Calculated properties

Formula & Space group & Functional & Result \\
\hline
dilithium imide (Li$_{2}$NH) & Pnma, no. 62 & r2SCAN meta-GGA & splitting of the top two valence bands 0.00 eV \\
PuCa$_{2}$Rb$_{3}$O$_{6}$ & C2/m, no. 12 & r2SCAN meta-GGA & average volume per atom 17 Å³/atom \\
Pt$_{8}$Mg$_{2}$Sb & P4/mmm, no. 123 & r2SCAN meta-GGA & absorption cross section per unit volume of a small sphere in water from 400 to 700 nm 12 μm²/μm³; absorption cross section per unit volume of a small sphere in water from 700 to 1350 nm 2.9 μm²/μm³ \\
Y2In & Pnma & r2SCAN meta-GGA & mean Y Bader volume 21.2 Å^3; mean In Bader volume 44.2 Å^3 \\
BiAu$_{2}$Ag & P4/mmm, no. 123 & r2SCAN meta-GGA & reflectivity at 450 nm 62 %; reflectivity at 550 nm 64 %; reflectivity at 633 nm 64 %; reflectivity at 650 nm 64 % \\
In$_{9}$Mg$_{3}$Sr & C2/m, no. 12 & r2SCAN meta-GGA & DOS(E$_{F}$) 0.40 per eV per atom \\
YScBrCl2 & C2/m & r²SCAN+rVV10 & Cl 3p orbital occupancy per atom 5.4; occupied Cl 3p band centre relative to the VBM -5.35 eV \\
lithium formate monohydrate (CH$_{3}$LiO$_{3}$) & - & r²SCAN+rVV10 & conduction-band effective mass 3.50 m_e \\
Np$_{2}$KS$_{4}$ & P2/m, no. 10 & r²SCAN+rVV10 & total spin moment (SOC included) 6.74 μB per formula unit \\
KRbCs$_{2}$Br$_{4}$ & P2/m, no. 10 & r2SCAN meta-GGA & r2SCAN-calculated gap in the absence of spin-orbit effects 4.97 eV \\
MoTi$_{2}$B$_{2}$ & P4/mbm, no. 127 & r2SCAN meta-GGA & shear modulus of elasticity 163 GPa; modulus of elasticity 395 GPa; Poisson coefficient 0.21; crystal density 6.19 g cm⁻³; bulk modulus of elasticity 228 GPa; universal anisotropic index 0.02 \\
Na$_{3}$ThC$_{4}$O$_{12}$ & R32, no. 155 & r2SCAN meta-GGA & magnetic polarization J 0.047 T \\